First-principles data

[r²SCAN] YSc2RhAl3Si2 (space group Amm2, no. 38), neutral vacant Rh site (VRh), 36-atom host supercell: DOS near EF (about ±0.4 eV) = 0.369 states/eV per atom
[r²SCAN+rVV10] PbRu2TiO6 (space group R3), Ga substituting for Pb, 1 in 4: DOS near EF (about ±0.4 eV) = 0.359 states/eV per atom, spin polarisation in the vicinity of the Fermi level = -58.78 %, total spin moment per cell = 7 μ_B, max. atomic spin moment ms = 0.676 μ_B
[GGA-PBEsol] D019 MoCo3 (space group P6_3/mmc, no. 194), W at the Mo position (WMo), 25% W substitution: DOS near EF (about ±0.4 eV) = 0.889 states/eV per atom, spin polarisation in the vicinity of the Fermi level = -2.28 %, total spin moment per cell = 2.982 μ_B, max. atomic spin moment ms = 0.316 μ_B
[GGA-PBEsol] Sc4Ir3 (space group R-3m, no. 166), Nb at the Sc position (NbSc) (7-fold site), 1/16 substitution: DOS near EF (about ±0.4 eV) = 0.495 states/eV per atom
[HSE] La2RhAl4Ge2 (space group C2/m, no. 12), neutral H in an interstitial position (H_i), 36-atom host supercell: DOS near EF (about ±0.4 eV) = 0.304 states/eV per atom
[rMS-RPBEl] HfPd9Bi2 (space group P4/mmm, no. 123), neutral antisite Bi on the Pd sublattice (BiPd) (site 1 of 4), 24-atom host supercell: DOS near EF (about ±0.4 eV) = 0.693 states/eV per atom
[GGA-PBEsol] ZrFe4Al8 (space group I4/mmm): DOS near EF (about ±0.4 eV) = 0.550 states/eV per atom, spin polarisation in the vicinity of the Fermi level = -18.03 %, max. atomic spin moment ms = 1.302 μ_B
[GGA-PBEsol] Ag6InSn (space group P-6m2, no. 187) (remark: doubtful): DOS near EF (about ±0.4 eV) = 0.258 states/eV per atom
[GGA-PBEsol] VIr8Ni2 (space group P-1, no. 2), Pd at the Ir position (Pd_Ir) (site 4 of 4), 1/24 substitution: DOS near EF (about ±0.4 eV) = 0.991 states/eV per atom
[r²SCAN] Hf6ReW2Pt3 (space group Cmmm): DOS near EF (about ±0.4 eV) = 0.575 states/eV per atom, Hill shear modulus = 69.47 GPa, polycrystalline Young's modulus (Hill) = 186.3 GPa, formation energy referenced to the P4/mmm phases of Hf2RePt and Hf2WPt = 2.959 meV per atom, polycrystalline Poisson's ratio ν (Hill average) = 0.341, polycrystalline longitudinal sound velocity = 4.112 km/s
[MGGAC] TiV4W (space group F-43m, no. 216): DOS near EF (about ±0.4 eV) = 1.441 states/eV per atom
[r²SCAN+rVV10+SOC] YPo (space group Fm-3m): DOS near EF (about ±0.4 eV) = 0.615 states/eV per atom
[vdW-DF-C09] AuGa2 (space group I4/mmm, no. 139), Sn at the Ga position (SnGa), -1% (001) epitaxial strain, dopant fraction 1/16: DOS near EF (about ±0.4 eV) = 0.285 states/eV per atom
[r²SCAN+SOC] A15 V3Au (space group Pm-3n, no. 223), Al at the Au position (Al_Au), 1/8 substitution: DOS near EF (about ±0.4 eV) = 1.206 states/eV per atom
[mBEEF] Cu8Sb (space group I4/mmm, no. 139): DOS near EF (about ±0.4 eV) = 0.299 states/eV per atom
[r²SCAN] CaScSb (space group P4/nmm, no. 129), neutral vacant Sb site (VSb), 24-atom host supercell: DOS near EF (about ±0.4 eV) = 0.813 states/eV per atom
[HSE] AuAsTe4 (space group C2/m, no. 12), neutral Au interstitial (Au_i), 36-atom host supercell: DOS near EF (about ±0.4 eV) = 0.439 states/eV per atom
[r²SCAN] Sr5Ag3 (space group Fmmm, no. 69), neutral Ag interstitial (Ag_i), 32-atom host supercell: DOS near EF (about ±0.4 eV) = 0.666 states/eV per atom
[r²SCAN] HfZr3NbN5 (space group Cm, no. 8), C at the N position (CN) (site 5 of 5), 1/15 substitution: DOS near EF (about ±0.4 eV) = 0.322 states/eV per atom
[r²SCAN+SOC] TaNb2 (space group Cmmm, no. 65), neutral antisite Ta on the Nb sublattice (TaNb) (next to 8 Nb), 24-atom host supercell: DOS near EF (about ±0.4 eV) = 1.343 states/eV per atom
[HSEsol] Sn2Si9C (space group P3m1, no. 156), Co at the Si position (CoSi) (site 6 of 9), 1/27 substitution: DOS near EF (about ±0.4 eV) = 0.147 states/eV per atom
[r²SCAN] La2GaAl7 (space group P4mm), Y substituting for La (next to 12 Al and 4 Ga), 1 in 8: DOS near EF (about ±0.4 eV) = 0.432 states/eV per atom
[HISS+SOC] Ta4Al2CN (space group P-3m1, no. 164), neutral N interstitial (N_i), 32-atom host supercell: DOS near EF (about ±0.4 eV) = 0.208 states/eV per atom
[HSEsol] TaSiGe (space group P3112): DOS near EF (about ±0.4 eV) = 0.248 states/eV per atom, Hill shear modulus = 146.4 GPa, polycrystalline Young's modulus (Hill) = 350.9 GPa, polycrystalline Poisson's ratio ν (Hill average) = 0.199, polycrystalline longitudinal sound velocity = 6.091 km/s, vt (polycrystal) = 3.736 km/s